Simulation summary

rev-vdW-DF2 predicts that the band of the C-H stretch of CH3 bonded to N (the 3rd highest in wavenumber of 3 such; one mode per cell) at the reacting site after the step Ti(NMe2)4 → Ti(NMe2)3* + NMe2* on Ru(0001) surface with a (2×2) overlayer of O in hcp hollows at 0.25 ML coverage (cell area 1.0 nm²) (remark: the product may have lower forms) has a bond length averaged over the stretching bonds of 1.137 Å. r2SCAN+rVV10 gives the band of the Si-O stretch of OH bonded to Si and Zr (one mode per cell) at the reacting site before the step Zr-O-H* + HfCl4 → Zr-O-HfCl3* + HCl (earlier: ZrCl4 binds at O-H and loses Cl as HCl, then H2O replaces the grafted group's Cl with OH, releasing HCl (three times)) on α-cristobalite SiO2(101) with 4.9 single silanols per nm² (1.6 nm² cell) a bond length averaged over the stretching bonds of 1.665 Å and a Cartesian harmonic force constant k coupling the two atoms along their bond of 20.4 eV/Å². rev-vdW-DF2 predicts that the band of the antisymmetric Mo-O stretch of O bonded to Mo and Ni (one mode per cell) at the reacting site after the step MoO2Cl2 → MoO2Cl* + Cl* on adsorbate-free Ni(111) (cell area 0.8 nm²) (remark: the product may have lower forms) has a bond length averaged over the stretching bonds of 1.765 Å. GGA-PBEsol predicts that the band of the Si-O stretch of OH bonded to Si (mixed with the bend of OH bonded to Si; motion of the slab's own bonds; the higher in wavenumber of 2 such; 3 modes per cell) at the reacting site before the step O-H* + HfCl4 → O-HfCl3* + HCl on Si0.5Ge0.5(100), dimers OH-terminated on Si and H-terminated on Ge, alternating sides along the row (cell area 1.2 nm²) (remark: one random arrangement of the alloy) has a bond length averaged over the stretching bonds of 1.670 Å. GGA-PBEsol predicts that the band of the O-H stretch of OH bonded to Hf and two Zr (one mode per cell) at the reacting site after the step O-H* + HfCl4 → O-HfCl3* + HCl on hydroxylated m-ZrO2(001) surface at a bridging OH coverage of 7.5 nm⁻² (cell area 1.1 nm²) (remark: the product may have lower forms) has a bond length averaged over the stretching bonds of 0.978 Å. r2SCAN+rVV10 predicts that the band of the N-H stretch of weakly hydrogen-bonded NH bonded to two Si (mixed with the antisymmetric N-H stretch of weakly hydrogen-bonded NH2 bonded to Hf and Si; one mode per cell) at the reacting site after the step N-H* + Hf(NMe2)4 → N-Hf(NMe2)3* + HNMe2 on β-Si3N4(0001) with 6.0 NH2/nm² and 6.0 NH/nm² (cell area 1.5 nm²) (remark: the product may have lower forms) has a bond length averaged over the stretching bonds of 1.012 Å, a Cartesian harmonic force constant k coupling the two atoms along their bond of 41.2 eV/Å², a relative weight of the specified vibration in the band of 80 % and a H-bond contact distance between H and N of 2.23 Å. GGA-PBEsol predicts that the band of the N-H stretch of weakly hydrogen-bonded NH bonded to three Al (one mode per cell) at the reacting site before the step O-H* + HfCl4 → O-HfCl3* + HCl on AlN(10-10), with one OH on each top Al and one H on each top N (0.9 nm² cell) has a bond length averaged over the stretching bonds of 1.041 Å. r2SCAN+rVV10 gives the band of the C-C stretch of CH3 bonded to C (the highest in wavenumber of 3 such; 3 modes per cell) at the reacting site after the step Si-H* + Hf(NEt2)4 → Si-Hf(NEt2)3* + HNEt2 on (2×1)-reconstructed Si(100) surface with each dimer atom capped by a single H (cell area 1.2 nm²) (remark: the product may have lower forms) a bond length averaged over the stretching bonds of 1.521 Å, a Cartesian harmonic force constant k coupling the two atoms along their bond of 18.2 eV/Å² and a relative weight of the specified vibration in the band of 51 %. GGA-PBEsol gives the band of the O-H stretch of OH bonded to Ga and In (one mode per cell) at the reacting site after the step O-HfCl3* + H2O → O-HfCl2(OH)* + HCl (earlier: HfCl4 binds at O-H and loses Cl as HCl) on amorphous InGaZnO4 with 6.9 OH per nm² (1.2 nm² cell) (remark: one small patch, and a learned potential made the glass; other bonds also changed, which the equation doesn't show; the product may have lower forms) a bond length averaged over the stretching bonds of 0.977 Å. r2SCAN+rVV10 gives the band of the La-O stretch of O bonded to La and Mo (mixed with the antisymmetric La-O stretch of O bonded to three La and Mo; the lower in wavenumber of 2 such; 2 modes per cell) at the reacting site after the step MoO2Cl2 → MoO2Cl* + Cl* on bare h-La2O3(0001) (cell area 1.2 nm²) (remark: the product may have lower forms) a bond length averaged over the stretching bonds of 2.432 Å, a Cartesian harmonic force constant k coupling the two atoms along their bond of 3.0 eV/Å² and a relative weight of the specified vibration in the band of 75 %. rev-vdW-DF2 predicts that the band of the Si-H stretch of SiH bonded to two Ge and Si (one mode per cell) at the reacting site after the step AsH3(g) → AsH2* + H* (at the two atoms of one dimer (bare Si and bare Si)) on clean 2×1-reconstructed Si0.25Ge0.75(001) surface (cell area 2.5 nm²) (remark: the product may have lower forms) has a bond length averaged over the stretching bonds of 1.506 Å. rev-vdW-DF2 predicts that the band of the C-H stretch of CH bonded to two C and three Mo (the lower in wavenumber of 2 such; one mode per cell) at the reacting site after the step Pt(MeCp)Me3 → Pt(MeCp)Me2* + Me* on bare Mo(110) (1.1 nm² cell) (remark: other bonds also changed, which the equation doesn't show; the product may have lower forms) has a bond length averaged over the stretching bonds of 1.114 Å. r2SCAN+rVV10 gives the band of the antisymmetric N-C stretch of CH3 bonded to N (mixed with the rock of CH3 bonded to N; one mode per cell) at the reacting site after the step SiMe3(NMe2) → SiMe3* + NMe2* on bare monoclinic HfO2(-111) (1.3 nm² cell) (remark: the product may have lower forms) a bond length averaged over the stretching bonds of 1.474 Å, a Cartesian harmonic force constant k coupling the two atoms along their bond of 17.2 eV/Å² and a relative weight of the specified vibration in the band of 43 %. rev-vdW-DF2 predicts that the band of the symmetric Rh-Al stretch of Al bonded to two C and three Rh (mixed with the motion of the slab's own bonds; one mode per cell) at the reacting site before the step Cl* + AlMe2* → AlMe2Cl (earlier: AlMe2Cl monomer dissociates at its bond to Cl) on adsorbate-free Rh(111) (cell area 1.0 nm²) has a bond length averaged over the stretching bonds of 2.467 Å. GGA-PBEsol predicts that the band of the antisymmetric Si-O stretch of O bonded to C and Si (one mode per cell) at the reacting site after the step O-H* + SiPh(OMe)3 → O-SiPh(OMe)2* + MeOH on α-Al2O3(0001) (hydroxylated, bridging OH: 15.3 nm⁻²) (cell area 1.4 nm²) (remark: the product may have lower forms) has a bond length averaged over the stretching bonds of 1.665 Å. rev-vdW-DF2 predicts that the band of the In-O stretch of O bonded to In and Mo (one mode per cell) at the reacting site after the step MoO2Cl2 → MoO2Cl* + Cl* on bare (110) facet of InP (cell area 1.5 nm²) (remark: the product may have lower forms) has a bond length averaged over the stretching bonds of 2.445 Å. GGA-PBEsol gives the band of the antisymmetric C-H stretch of CH3 bonded to N (the lower in wavenumber of 2 such; 9 modes per cell) at the reacting site after the step S-H* + Hf(NMe2)4 → S-Hf(NMe2)3* + HNMe2 on SH/H-terminated Ge(100)-(2×1) (one of each per dimer, all SH on the same side of the dimer row) (cell area 1.3 nm²) (remark: the product may have lower forms) a bond length averaged over the stretching bonds of 1.112 Å.